Simulation summary

InGa3N2Sb2 (Cm), (010) surface, 9.5 Å film; rev-vdW-DF2; calculated band gap: 0.4 eV